Relaxed structures from a DFT study of interstitial B in BiSbTe3 (P2/m)

They can include metastable forms and reference structures, such as a clean host or a free molecule. Learned potentials proposed many of the starting structures, and made any amorphous part.

A periodic cell (BBi10Sb10Te30, charge -1), relaxed in r2SCAN+rVV10 with forces of up to 0.12 eV/Å left:
51
Lattice="-7.5259 8.6777 0.0044 5.0161 4.3389 10.3884 2.5098 8.6777 -10.3928" pbc="T T T"
Sb 1.344 10.986 -8.44
Bi -2.568 13.118 -8.166
Te 0.086 12.996 -6.678
Te 0.217 8.54 -6.451
Te -4.068 15.406 -6.254
B 1.772 7.71 -4.944
Te -1.56 6.383 -3.866
Te 2.743 9.44 -3.931
Te -5.095 12.768 -3.857
Te -1.153 10.794 -3.67
Te -1.246 15.186 -3.706
Te 2.38 13.061 -3.563
Sb 1.153 6.557 -3.062
Sb -6.339 10.764 -1.981
Bi -2.544 12.987 -2.048
Bi -2.444 17.406 -1.967
Bi -2.529 8.612 -1.944
Sb 1.226 10.931 -1.852
Bi 4.983 13.072 -1.923
Sb 1.192 15.223 -1.86
Te -0.032 4.314 0.045
Te -3.758 6.474 0.049
Te -3.804 10.788 0.014
Te -3.719 15.223 -0.044
Te 0.025 17.35 0.012
Te 0.003 21.658 0.022
Te -0.01 8.637 0.067
Te 3.782 10.854 0.078
Te -0.03 13.005 0.074
Te 3.703 15.163 0.068
Sb -1.272 10.738 1.926
Bi 2.56 4.452 1.978
Sb -1.269 6.518 1.991
Bi 2.47 8.675 2.032
Sb -1.333 15.151 1.955
Bi -5.065 8.642 2.082
Sb 6.301 10.788 2.105
Bi 2.405 13.011 2.115
Te 1.309 2.312 3.653
Te -2.452 8.62 3.718
Te 5.084 8.636 3.7
Te 1.096 10.806 3.739
Te -2.439 13.03 3.7
Te 1.198 6.49 3.774
Te 1.22 15.191 3.784
Te 3.762 6.487 6.642
Te -3.642 10.899 6.685
Te -0.074 13 6.738
Te -0.131 8.628 6.758
Bi 2.432 8.572 8.449
Sb -1.291 10.827 8.459

A periodic cell (BBi20Sb20Te60, atomic moments summing to 0.6 μB), relaxed in r2SCAN+rVV10:
101
Lattice="10.0357 4.3389 -10.3972 -2.5098 13.0166 10.3928 12.5419 4.3389 10.384" pbc="T T T"
Te 7.596 4.332 -6.722
Te 11.232 6.526 -6.695
Te 6.345 6.53 -3.791
Te 13.922 6.582 -3.778
Te 9.989 4.375 -3.746
Te 10.013 8.725 -3.703
Bi 5.015 4.36 -2.052
Sb 8.785 6.549 -2.032
Sb 16.31 6.593 -1.989
Bi 12.592 8.706 -2.025
Sb 8.826 10.887 -2.005
Te 7.521 4.353 -0.084
Te 3.74 6.52 -0.069
Te 11.297 6.529 -0.05
Te 7.55 8.688 -0.053
Te 3.762 2.17 -0.041
Te 15.071 8.693 0.007
Te 18.796 10.832 0.014
Te 11.335 10.866 0.033
Te 7.567 13.035 0.047
Te 11.305 15.177 0.001
Te 7.532 17.346 0.007
Sb 6.192 6.511 1.844
Sb 13.802 10.807 1.945
Sb 21.378 10.939 1.871
Sb 13.897 15.272 1.923
Bi 2.498 4.342 1.979
Bi 10.038 4.392 2.015
Sb 13.792 6.479 2.008
Bi 10.009 8.646 2.013
Bi 2.484 8.668 1.963
Sb 6.231 10.829 1.962
Bi 9.942 12.989 2.015
Bi 17.556 13.063 2.039
Sb 6.277 15.216 2.04
Bi 10.054 17.36 2.015
Bi 17.576 8.652 2.09
Te 5.082 4.368 3.623
Te 5.057 8.64 3.627
Te 20.165 13.042 3.634
Te 16.351 15.373 3.592
Te 12.659 17.387 3.648
Te 16.251 6.445 3.718
Te 1.189 6.505 3.702
Te 8.689 6.5 3.697
Te 12.595 8.647 3.651
Te 8.641 10.826 3.694
Te 5.067 12.972 3.671
Te 12.804 12.896 3.85
Te 8.738 15.184 3.755
Te 16.05 11.014 3.976
B 14.421 12.045 5.308
Te 11.024 10.757 6.417
Te 15.377 13.771 6.419
Te 15.029 8.412 6.489
Te 3.845 6.529 6.629
Te 11.337 6.494 6.63
Te 3.825 10.848 6.616
Te 3.811 15.191 6.609
Te 11.387 15.209 6.602
Te 7.478 4.378 6.698
Te -0.032 8.708 6.697
Te 7.451 8.669 6.704
Te 7.459 13.026 6.677
Te 18.983 15.212 6.682
Te 14.963 17.466 6.735
Sb 13.771 10.906 7.212
Bi 2.5 13.013 8.333
Bi 10.045 13.038 8.326
Sb 6.266 15.234 8.294
Bi 10.068 17.405 8.3
Bi 17.556 17.396 8.336
Bi 10.05 4.347 8.365
Sb 6.255 6.513 8.404
Sb 13.751 6.487 8.401
Bi 10.021 8.626 8.38
Bi 2.538 8.689 8.362
Sb 6.249 10.833 8.367
Sb -1.239 10.861 8.402
Bi 17.644 13.009 8.375
Sb 13.731 15.289 8.461
Te 8.824 15.253 10.248
Te 12.557 13.008 10.322
Te 16.308 15.197 10.337
Te 12.545 17.395 10.345
Te 5.03 8.685 10.39
Te 12.549 8.689 10.354
Te 8.769 10.834 10.365
Te 4.994 13.015 10.373
Te 16.335 19.554 10.436
Sb 11.348 15.11 12.24
Sb 11.314 10.856 12.325
Bi 7.585 13.121 12.262
Sb 3.783 15.233 12.347
Bi 15.044 17.327 12.382
Te 10.114 13.028 13.992
Te 10.094 17.336 14.034
Te 6.226 15.203 14.069
Te 13.71 15.151 14.074
Te 8.87 15.213 17.025
Te 12.455 17.345 17.08

A periodic cell (BBi20Sb20Te60, charge +3), relaxed in r2SCAN+rVV10:
101
Lattice="10.0357 4.3389 -10.3972 -2.5098 13.0166 10.3928 12.5419 4.3389 10.384" pbc="T T T"
Te 7.575 4.357 -6.628
Te 11.231 6.535 -6.63
Te 6.372 6.551 -3.753
Te 9.978 4.369 -3.681
Te 13.863 6.541 -3.741
Te 9.973 8.702 -3.682
Bi 5.029 4.364 -2.05
Sb 8.788 6.522 -1.992
Sb 16.281 6.573 -1.979
Bi 12.535 8.696 -2.02
Sb 8.811 10.869 -1.984
Te 3.542 6.674 -0.165
Te 3.732 2.199 -0.024
Te 7.481 4.374 -0.019
Te 11.284 6.525 0.021
Te 7.544 8.704 0.043
Te 15.03 8.694 0.049
Te 22.559 8.67 -0.02
Te 18.786 10.83 0.003
Te 11.292 10.877 0.029
Te 15.04 13.035 0.018
Te 7.517 13.028 0.055
Bi 2.472 4.348 2.039
Bi 9.992 4.331 1.989
Sb 13.789 6.58 2.002
Bi 10.058 8.738 2.039
Sb 6.277 10.869 1.994
Sb 13.82 10.913 2.022
Bi 17.53 13.042 2.028
Sb 6.285 15.14 2.044
Sb 13.807 15.209 2.016
Bi 10.032 17.362 2.026
Sb 6.324 6.557 2.091
Bi 17.491 8.679 2.077
Sb 21.276 10.765 2.1
Bi 10.041 13.044 2.071
Bi 2.504 8.728 2.166
Te 5.042 4.349 3.691
Te 8.686 6.5 3.749
Te 12.596 8.692 3.711
Te 5.09 13.046 3.728
Te 20.125 13.049 3.707
Te 12.629 13.065 3.726
Te 12.597 17.39 3.695
Te 1.177 6.509 3.796
Te 16.218 6.529 3.788
Te 5.091 8.712 3.753
Te 8.729 10.873 3.791
Te 16.232 10.898 3.776
Te 8.723 15.222 3.779
Te 16.225 15.194 3.772
Te 15.002 8.467 6.547
Te 11.148 10.758 6.5
Te 11.304 6.444 6.627
Te 3.798 6.512 6.644
Te 3.827 10.876 6.647
Te 18.929 15.258 6.622
Te 7.414 4.346 6.699
Te -0.052 8.67 6.707
Te 7.358 8.655 6.687
Te 7.463 13.048 6.72
Te 3.834 15.22 6.652
Te 11.375 15.244 6.65
Te 14.997 17.441 6.702
Te 14.959 13.003 7.067
Sb 13.355 10.104 8.135
Bi 10.004 4.306 8.351
Sb 13.746 6.278 8.4
Sb 6.196 6.508 8.403
Bi 9.844 8.561 8.359
Bi 2.528 8.708 8.366
Sb -1.275 10.795 8.413
Sb 6.247 10.894 8.421
Bi 2.522 13.026 8.386
Bi 10.046 13.053 8.355
Bi 17.748 13.111 8.358
Sb 6.263 15.227 8.424
Sb 13.761 15.408 8.426
Bi 10.037 17.403 8.368
Bi 17.571 17.385 8.395
B 14.385 11.926 8.987
Te 12.756 12.938 10.233
Te 12.46 8.558 10.338
Te 1.25 10.865 10.401
Te 8.792 10.85 10.372
Te 5.013 13.038 10.385
Te 8.801 15.169 10.386
Te 12.528 17.405 10.43
Te 16.292 19.54 10.431
Te 16.32 15.214 10.459
Sb 11.292 10.839 12.432
Bi 7.501 13.013 12.429
Sb 3.747 15.193 12.388
Bi 15.061 17.364 12.411
Sb 11.3 15.278 12.467
Te 10.105 13.015 14.08
Te 6.181 15.2 14.126
Te 10.061 17.341 14.085
Te 13.732 15.236 14.207
Te 8.833 15.16 17.036
Te 12.473 17.264 17.081

A periodic cell (BBi20Sb20Te60, charge +1), relaxed in r2SCAN+rVV10:
101
Lattice="10.0357 4.3389 -10.3972 -2.5098 13.0166 10.3928 12.5419 4.3389 10.384" pbc="T T T"
Te 7.601 4.318 -6.727
Te 11.214 6.461 -6.652
Te 13.85 6.487 -3.795
Te 9.983 4.335 -3.715
Te 6.331 6.485 -3.739
Te 9.958 8.649 -3.709
Sb 16.304 6.526 -2.101
Bi 12.552 8.692 -2.057
Bi 5.041 4.344 -1.976
Sb 8.76 6.505 -2.007
Sb 8.758 10.821 -2.007
Te 15.072 8.709 -0.056
Te 3.773 2.142 -0.004
Te 7.535 4.314 -0.014
Te 3.732 6.457 0.015
Te 11.292 6.516 -0.023
Te 7.531 8.654 0.002
Te 11.293 10.842 -0.032
Te 18.818 10.823 -0.029
Te 7.53 12.997 -0.027
Sb 21.347 10.785 1.946
Bi 2.489 4.307 2.047
Bi 10.017 4.375 2.029
Sb 6.267 6.475 1.992
Sb 13.777 6.594 1.961
Bi 2.527 8.646 2.04
Bi 10.014 8.686 2.016
Bi 17.54 8.662 2.012
Sb 6.291 10.828 1.974
Sb 13.819 10.874 1.952
Bi 10.018 13.001 2.02
Bi 17.545 12.986 1.987
Sb 6.294 15.165 1.977
Sb 13.792 15.187 1.957
Bi 10.037 17.333 2.014
Te 12.627 8.759 3.646
Te 20.146 12.911 3.639
Te 5.086 4.309 3.692
Te 8.674 6.52 3.74
Te 16.231 6.514 3.739
Te 5.114 8.652 3.677
Te 8.714 10.847 3.744
Te 16.238 10.848 3.726
Te 5.121 13.034 3.667
Te 12.611 13.023 3.657
Te 8.719 15.176 3.736
Te 16.188 15.151 3.712
Te 12.614 17.335 3.667
Te 12.442 4.779 3.776
Te 1.186 6.478 3.759
Te 3.841 6.493 6.601
Te 11.341 10.838 6.623
Te 11.359 15.178 6.616
Te 7.448 4.279 6.699
Te 11.334 6.544 6.685
Te -0.068 8.629 6.664
Te 7.474 8.675 6.701
Te 14.979 8.712 6.721
Te 3.907 10.842 6.657
Te 7.481 13.01 6.675
Te 14.979 13.009 6.706
Te 18.834 15.092 6.682
Te 3.862 15.18 6.653
Te 14.982 17.324 6.681
Bi 2.521 8.666 8.318
Sb -1.253 10.818 8.349
Sb 13.783 10.802 8.319
Bi 10.04 12.998 8.322
Sb 6.232 15.173 8.3
Bi 10.041 17.368 8.323
Bi 10.072 4.312 8.356
Sb 6.242 6.518 8.393
Sb 13.77 6.477 8.432
Bi 10.028 8.667 8.399
Sb 6.278 10.826 8.415
Bi 2.512 12.978 8.381
Bi 17.56 12.976 8.412
Sb 13.79 15.174 8.356
Bi 17.583 17.334 8.359
Te 5.035 8.686 10.334
Te 1.241 10.82 10.345
Te 12.576 8.619 10.357
Te 8.8 10.853 10.4
Te 5.028 13.016 10.372
Te 16.306 15.174 10.39
Te 16.303 19.517 10.366
Te 12.377 13.284 10.612
Te 9.135 15.179 10.622
Te 12.377 17.067 10.617
B 11.314 15.173 11.404
Sb 11.271 10.737 12.378
Bi 7.501 12.957 12.42
Sb 3.794 15.173 12.376
Bi 15.074 17.351 12.409
Sb 11.262 15.168 13.741
Te 6.224 15.178 14.137
Te 9.923 12.547 14.195
Te 14.13 15.174 14.292
Te 8.848 15.148 16.993
Te 12.491 17.327 17.068
Te 10.061 17.316 20.714

A periodic cell (BBi20Sb20Te60, charge -1), relaxed in r2SCAN+rVV10:
101
Lattice="10.0357 4.3389 -10.3972 -2.5098 13.0166 10.3928 12.5419 4.3389 10.384" pbc="T T T"
Te 10.071 4.362 -10.299
Te 7.588 4.365 -6.681
Te 11.219 6.563 -6.574
Te 9.987 4.387 -3.698
Te 6.336 6.489 -3.724
Te 13.833 6.632 -3.68
Te 9.946 8.709 -3.666
Bi 5.024 4.315 -1.99
Sb 16.332 6.563 -2.002
Bi 12.505 8.749 -2.002
Sb 8.744 10.798 -1.972
Sb 8.718 6.428 -1.908
Te 3.795 2.133 -0.003
Te 7.531 4.292 -0.036
Te 3.763 6.499 0.012
Te 11.287 6.524 0.008
Te 7.526 8.701 -0.012
Te 15.06 8.689 0.007
Te 11.25 10.906 0.039
Te 7.518 13.055 0.033
Te 18.798 10.883 0.053
Te 11.27 15.252 0.056
Sb 13.751 14.951 1.651
Bi 17.532 12.974 1.935
Bi 10.003 4.345 1.992
Sb 13.814 6.516 1.967
Bi 9.998 8.678 2.028
Sb 6.271 10.845 2.008
Sb 13.802 10.81 1.978
Sb 21.355 10.844 1.999
Sb 6.28 15.192 2.013
Bi 2.607 4.325 2.094
Sb 6.246 6.438 2.082
Bi 2.473 8.65 2.059
Bi 17.535 8.668 2.055
Bi 9.995 13.017 2.061
Bi 10.041 17.377 2.192
B 14.087 16.623 3.083
Te 12.624 13.067 3.631
Te 5.089 4.428 3.738
Te 5.082 8.694 3.692
Te 12.604 8.703 3.678
Te 16.219 10.872 3.745
Te 5.077 13.02 3.709
Te 20.062 13.039 3.672
Te 1.163 6.496 3.759
Te 8.719 6.483 3.766
Te 16.221 6.504 3.762
Te 8.703 10.844 3.776
Te 8.683 15.204 3.806
Te 15.969 15.515 3.844
Te 12.382 17.416 4.324
Te 7.58 4.133 6.592
Te 3.791 6.533 6.613
Te 11.396 6.482 6.639
Te 7.544 8.58 6.579
Te 3.827 10.834 6.576
Te 11.381 10.843 6.625
Te 7.504 13.008 6.628
Te 3.831 15.2 6.612
Te -0.086 8.693 6.698
Te 14.987 8.656 6.728
Te 14.978 13.009 6.711
Te 11.326 15.144 6.674
Te 18.856 15.184 6.655
Te 14.979 17.351 6.779
Sb 6.314 10.804 8.243
Bi 10.079 4.32 8.298
Sb 6.281 6.514 8.298
Bi 10.104 8.644 8.32
Bi 2.518 8.684 8.324
Bi 2.569 13.027 8.334
Sb -1.259 10.831 8.365
Sb 13.795 10.823 8.41
Bi 10.034 12.981 8.372
Bi 17.571 12.993 8.366
Sb 6.265 15.171 8.356
Sb 13.771 15.157 8.422
Bi 17.57 17.323 8.427
Bi 10.031 17.383 8.364
Sb 13.89 6.494 8.515
Te 5.159 8.468 10.113
Te 5.157 12.912 10.149
Te 12.55 8.67 10.395
Te 8.768 10.805 10.371
Te 12.534 12.999 10.4
Te 8.786 15.188 10.364
Te 16.299 15.181 10.402
Te 12.536 17.358 10.416
Te 16.307 19.554 10.416
Sb 11.298 10.807 12.374
Bi 7.626 12.995 12.409
Sb 11.31 15.213 12.354
Bi 15.036 17.358 12.42
Sb 4.073 14.404 12.679
Te 10.124 12.995 14.073
Te 13.713 15.194 14.14
Te 10.084 17.369 14.05
Te 6.403 15.153 14.209
Te 8.89 15.159 17.054
Te 12.473 17.363 17.112

A periodic cell (BBi20Sb20Te60, charge +2, atomic moments summing to 0.6 μB), relaxed in r2SCAN+rVV10:
101
Lattice="10.0357 4.3389 -10.3972 -2.5098 13.0166 10.3928 12.5419 4.3389 10.384" pbc="T T T"
Te 7.604 4.335 -6.723
Te 11.22 6.483 -6.645
Te 13.853 6.516 -3.818
Te 9.965 4.345 -3.738
Te 6.34 6.491 -3.742
Te 9.966 8.662 -3.704
Sb 16.302 6.53 -2.111
Bi 5.045 4.349 -1.986
Sb 8.768 6.517 -2.005
Bi 12.552 8.694 -2.046
Sb 8.768 10.829 -2.001
Te 3.772 2.155 0.001
Te 7.547 4.317 -0.001
Te 3.733 6.493 0.012
Te 11.299 6.506 -0.016
Te 7.53 8.662 -0.007
Te 15.059 8.674 -0.021
Te 11.292 10.842 -0.022
Te 7.533 13.009 -0.021
Bi 2.495 4.312 2.046
Bi 10.012 4.37 2.03
Sb 6.269 6.478 1.974
Sb 13.79 6.582 1.974
Bi 2.528 8.656 2.033
Bi 10.016 8.683 2.006
Bi 17.548 8.672 2.018
Sb 6.286 10.83 1.97
Sb 21.351 10.809 1.955
Sb 13.823 10.866 1.959
Bi 10.019 13 2.036
Bi 17.552 12.999 1.993
Sb 6.29 15.175 1.982
Sb 13.799 15.19 1.971
Bi 10.039 17.34 2.032
Te 5.089 4.324 3.69
Te 8.688 6.513 3.736
Te 16.241 6.518 3.741
Te 5.101 8.663 3.674
Te 12.621 8.721 3.654
Te 8.706 10.837 3.747
Te 16.241 10.857 3.73
Te 5.1 13.027 3.665
Te 12.615 13.017 3.666
Te 20.147 12.961 3.655
Te 8.714 15.179 3.745
Te 16.22 15.173 3.721
Te 12.618 17.342 3.68
Te 12.476 4.665 3.849
Te 1.195 6.491 3.757
Te 3.84 6.499 6.618
Te 11.34 10.818 6.595
Te 11.355 15.183 6.576
Te 7.454 4.291 6.705
Te 11.34 6.531 6.682
Te -0.057 8.65 6.688
Te 7.464 8.659 6.709
Te 14.985 8.706 6.718
Te 3.882 10.846 6.66
Te 7.461 12.998 6.656
Te 14.996 13.006 6.67
Te 18.858 15.124 6.659
Te 3.854 15.183 6.655
Te 15 17.344 6.658
Bi 2.525 8.668 8.34
Sb 13.783 10.814 8.296
Bi 10.037 12.992 8.272
Sb 6.237 15.178 8.284
Sb 13.807 15.183 8.297
Bi 10.034 17.389 8.269
Bi 10.075 4.323 8.369
Sb 6.245 6.522 8.402
Sb 13.777 6.482 8.438
Bi 10.027 8.676 8.4
Sb -1.256 10.82 8.383
Sb 6.278 10.831 8.42
Bi 2.514 12.98 8.399
Bi 17.569 12.988 8.385
Bi 17.59 17.34 8.36
Te 8.784 6.495 10.377
Te 5.035 8.683 10.356
Te 12.557 8.67 10.382
Te 1.25 10.827 10.372
Te 8.799 10.864 10.391
Te -2.486 12.998 10.36
Te 5.048 13.017 10.388
Te 16.3 15.18 10.379
Te 16.287 19.506 10.38
Te 12.394 13.272 10.523
Te 9.111 15.187 10.534
Te 12.395 17.096 10.521
B 11.319 15.183 11.193
Sb 11.288 10.763 12.393
Bi 7.497 12.982 12.424
Sb 3.784 15.177 12.386
Bi 15.071 17.361 12.402
Sb 11.281 15.18 13.487
Te 6.213 15.186 14.139
Te 9.966 12.688 14.256
Te 14.035 15.184 14.334
Te 8.856 15.166 17.014
Te 12.494 17.353 17.1

A periodic cell (BBi20Sb20Te60, charge +3), relaxed in r2SCAN+rVV10:
101
Lattice="10.0357 4.3389 -10.3972 -2.5098 13.0166 10.3928 12.5419 4.3389 10.384" pbc="T T T"
Te 7.62 4.303 -6.659
Te 11.229 6.486 -6.597
Te 6.349 6.505 -3.777
Te 13.876 6.507 -3.79
Te 9.98 4.337 -3.717
Te 9.975 8.674 -3.718
Bi 5.042 4.359 -2.078
Bi 12.547 8.691 -2.089
Sb 8.777 6.518 -2.025
Sb 16.306 6.482 -2.047
Sb 8.774 10.835 -1.992
Te 0.025 0.008 0.01
Te 7.519 4.338 -0.029
Te 3.761 6.482 0.008
Te 11.303 6.529 -0.028
Te 7.537 8.674 -0.009
Te 15.053 8.671 0.046
Te 11.308 10.85 -0.017
Te 7.542 13.014 -0.014
Te 3.804 2.162 0.076
Sb 13.907 6.719 1.847
Bi 10.011 4.393 1.916
Sb 6.288 6.513 1.976
Bi 10.036 8.692 2.02
Sb 6.287 10.83 2.009
Sb 21.354 10.764 2.032
Sb 13.814 10.922 2.007
Bi 10.021 12.999 2.029
Sb 6.286 15.156 1.99
Sb 13.846 15.191 2.045
Bi 2.531 4.337 2.114
Bi 2.491 8.63 2.058
Bi 17.607 8.692 2.059
Bi 17.549 13.02 2.072
Bi 9.981 17.305 2.088
Te 5.128 4.315 3.682
Te 8.725 6.51 3.717
Te 16.239 6.543 3.725
Te 5.093 8.674 3.691
Te 12.639 8.721 3.657
Te 5.088 13.009 3.693
Te 12.608 13.044 3.709
Te 20.165 12.985 3.676
Te 16.256 15.212 3.747
Te 12.612 17.376 3.67
Te 1.172 6.493 3.772
Te 8.718 10.846 3.753
Te 16.248 10.86 3.768
Te 8.698 15.145 3.779
Te 3.846 6.514 6.597
Te 11.338 6.493 6.596
Te 3.846 10.834 6.609
Te 11.374 10.842 6.609
Te 3.841 15.193 6.607
Te 11.356 15.181 6.609
Te 18.882 15.158 6.632
Te 7.463 4.347 6.698
Te -0.034 8.669 6.719
Te 7.492 8.678 6.652
Te 14.983 8.675 6.67
Te 7.462 13.007 6.674
Te 14.992 13.013 6.691
Te 14.97 17.328 6.683
Sb 13.753 6.416 8.199
Sb 6.286 6.591 8.31
Bi 10.063 8.711 8.325
Bi 2.581 13.007 8.302
Bi 10.05 13.027 8.329
Bi 10.055 17.365 8.323
Bi 2.553 8.659 8.373
Sb 6.26 10.874 8.367
Sb 13.816 10.877 8.351
Bi 17.585 12.995 8.366
Sb 6.282 15.201 8.359
Sb 13.76 15.175 8.383
Bi 17.507 17.231 8.403
Bi 9.963 4.412 8.454
Sb -1.098 10.793 8.508
Te 8.789 15.185 10.345
Te 8.785 6.528 10.386
Te 5.043 8.679 10.392
Te 8.796 10.822 10.373
Te 1.279 10.854 10.375
Te 5.025 13.002 10.359
Te 12.544 12.999 10.387
Te 16.297 15.167 10.383
Te 12.547 17.365 10.379
Te 16.31 19.531 10.377
Te 12.556 8.666 10.457
Sb 11.382 10.625 12.237
Sb 3.598 15.176 12.215
Bi 7.525 13.002 12.311
Sb 11.353 15.187 12.278
Bi 15.043 17.36 12.429
Te 13.73 15.186 14.114
Te 9.951 13.303 14.183
Te 9.946 17.084 14.176
Te 6.609 15.193 14.273
B 8.839 15.193 14.896
Te 12.511 17.323 17.043
Te 8.867 15.183 17.18

A periodic cell (BBi20Sb20Te60, charge +3), relaxed in r2SCAN+rVV10:
101
Lattice="10.0357 4.3389 -10.3972 -2.5098 13.0166 10.3928 12.5419 4.3389 10.384" pbc="T T T"
Te 7.588 4.304 -6.707
Te 11.238 6.477 -6.669
Te 6.336 6.515 -3.782
Te 13.863 6.544 -3.776
Te 9.975 4.353 -3.724
Te 9.969 8.683 -3.714
Bi 5.025 4.336 -2.069
Sb 8.753 6.516 -2.056
Bi 12.57 8.754 -2.104
Sb 8.77 10.83 -1.984
Sb 16.203 6.632 -1.924
Te 15.057 8.69 -0.052
Te 3.776 2.154 -0.008
Te 7.522 4.326 -0.021
Te 3.762 6.496 -0.029
Te 11.303 6.512 -0.003
Te 7.535 8.675 -0.03
Te 22.553 8.674 0.01
Te 18.828 10.834 0.015
Te 11.296 10.85 -0.029
Te 7.531 13.02 -0.041
Bi 10.125 4.468 1.841
Bi 17.618 12.864 1.827
Sb 13.797 15.161 1.842
Bi 9.857 17.334 1.879
Bi 2.491 4.332 1.998
Sb 6.292 6.515 1.966
Sb 13.854 6.506 1.974
Bi 17.557 8.624 2.033
Bi 2.507 8.666 1.999
Bi 10.023 8.718 2.02
Sb 6.273 10.829 1.958
Sb 21.354 10.837 2.008
Sb 13.788 10.854 2.026
Bi 10.024 12.998 2.024
Sb 6.231 15.137 2.005
Te 5.086 4.326 3.626
Te 12.608 13.006 3.644
Te 1.197 6.493 3.735
Te 8.748 6.484 3.69
Te 16.25 6.471 3.741
Te 5.082 8.666 3.658
Te 12.616 8.662 3.669
Te 8.694 10.846 3.738
Te 16.255 10.855 3.703
Te 5.061 12.97 3.67
Te 20.104 12.994 3.657
Te 8.697 15.176 3.707
Te 12.83 17.342 3.718
Te 16.105 15.44 3.812
B 15.034 17.361 4.477
Te 3.847 6.546 6.58
Te 11.373 6.491 6.617
Te 3.83 10.848 6.605
Te 11.361 10.822 6.594
Te 3.837 15.196 6.603
Te 11.348 15.165 6.602
Te 18.906 15.181 6.609
Te 7.426 4.382 6.678
Te -0.056 8.675 6.681
Te 7.479 8.692 6.659
Te 14.989 8.67 6.666
Te 7.446 13.023 6.657
Te 14.972 12.974 6.686
Te 14.981 17.37 6.754
Bi 10.016 4.253 8.222
Sb 13.791 6.511 8.347
Sb 6.267 6.563 8.323
Bi 2.511 8.693 8.327
Bi 10.072 8.674 8.307
Sb -1.23 10.833 8.326
Bi 2.543 13.025 8.313
Bi 10.028 12.991 8.291
Bi 17.562 13.007 8.342
Sb 6.267 15.195 8.345
Bi 10.064 17.355 8.3
Sb 13.79 10.805 8.377
Sb 6.257 10.866 8.359
Sb 13.716 15.028 8.421
Bi 17.672 17.312 8.358
Te 5.026 13.005 10.338
Te 12.536 13.002 10.331
Te 8.794 15.17 10.346
Te 16.305 15.184 10.348
Te 12.531 8.646 10.371
Te 5.012 8.687 10.377
Te 1.266 10.844 10.376
Te 8.791 10.83 10.359
Te 12.539 17.358 10.354
Te 16.31 19.539 10.358
Bi 7.601 13.011 12.288
Sb 3.745 15.231 12.258
Sb 11.298 10.784 12.405
Sb 11.324 15.194 12.355
Bi 15.034 17.333 12.374
Te 10.114 13.002 14.027
Te 10.101 17.361 14.014
Te 13.737 15.17 14.108
Te 6.085 14.945 14.195
Te 8.881 15.166 16.973
Te 12.481 17.366 17.056

A periodic cell (BBi20Sb20Te60, charge +3), relaxed in r2SCAN+rVV10:
101
Lattice="10.0357 4.3389 -10.3972 -2.5098 13.0166 10.3928 12.5419 4.3389 10.384" pbc="T T T"
Te 7.604 4.327 -6.718
Te 11.232 6.492 -6.646
Te 6.341 6.48 -3.752
Te 13.865 6.502 -3.767
Te 9.974 4.336 -3.702
Te 9.974 8.661 -3.684
Bi 5.034 4.318 -2.032
Sb 8.778 6.493 -1.996
Sb 16.277 6.53 -1.997
Bi 12.557 8.668 -2.043
Sb 8.767 10.811 -1.975
Te 3.727 2.182 0.007
Te 7.524 4.322 -0.021
Te 3.745 6.493 -0.013
Te 11.296 6.497 -0.014
Te 7.532 8.669 -0.012
Te 15.066 8.674 -0.027
Te 11.292 10.835 -0.006
Te 7.533 13.014 -0.012
Te 11.288 15.183 -0.005
Bi 2.525 4.311 2.022
Bi 10.025 4.323 1.987
Sb 6.276 6.481 1.965
Sb 13.829 6.515 1.973
Bi 2.523 8.686 2.005
Bi 10.022 8.651 2.049
Bi 17.557 8.67 1.996
Sb 6.282 10.832 1.992
Sb 21.352 10.77 1.992
Sb 13.803 10.859 1.976
Bi 10.032 13.001 2.042
Bi 17.527 13.002 2.018
Sb 6.294 15.161 1.982
Sb 13.807 15.18 1.987
Bi 10.027 17.324 2.041
Te 5.085 4.322 3.664
Te 8.703 6.472 3.736
Te 16.251 6.521 3.734
Te 5.076 8.674 3.665
Te 12.622 8.673 3.671
Te 16.244 10.854 3.724
Te 5.095 13.015 3.683
Te 12.616 13.012 3.681
Te 16.234 15.185 3.726
Te 12.621 17.35 3.675
Te 8.707 10.831 3.75
Te 8.714 15.172 3.754
Te 20.05 12.887 3.899
Te 1.359 6.509 3.983
Te 11.356 10.837 6.525
Te 11.341 6.447 6.554
Te 3.841 6.506 6.648
Te 7.436 8.636 6.621
Te 15.014 8.649 6.621
Te 3.839 10.842 6.648
Te 7.44 13.03 6.619
Te 15.02 13.016 6.63
Te 3.837 15.174 6.641
Te 11.351 15.219 6.552
Te 7.449 4.294 6.705
Te -0.054 8.697 6.745
Te 18.88 15.171 6.656
Te 14.981 17.313 6.695
Bi 10.033 8.635 8.204
Sb 6.244 10.84 8.247
Sb 13.824 10.84 8.236
Bi 10.033 13.057 8.204
Sb 13.785 6.474 8.252
Sb 13.796 15.202 8.263
Bi 10.022 4.33 8.387
Sb 6.276 6.491 8.42
Bi 2.511 8.637 8.408
Sb -1.272 10.807 8.443
Bi 2.538 13.025 8.389
Bi 17.59 12.995 8.367
Sb 6.269 15.203 8.381
Bi 17.591 17.344 8.374
Bi 10.036 17.368 8.355
Te 12.529 4.382 10.41
Te 8.791 6.526 10.354
Te 5.066 8.68 10.389
Te 12.404 8.915 10.432
Te 9.093 10.838 10.439
Te 12.41 12.759 10.429
Te 5.054 12.994 10.39
Te 16.273 15.148 10.398
Te 8.796 15.157 10.368
Te 12.533 17.3 10.411
Te 16.305 19.518 10.377
B 11.312 10.838 11.001
Sb 3.767 15.151 12.342
Bi 7.503 13.023 12.406
Sb 11.307 15.246 12.356
Bi 15.049 17.354 12.42
Sb 11.301 10.839 13.274
Te 10.109 17.354 14.048
Te 6.195 15.163 14.113
Te 13.739 15.197 14.129
Te 10.02 13.14 14.286
Te 8.835 15.172 17.054
Te 12.481 17.362 17.096
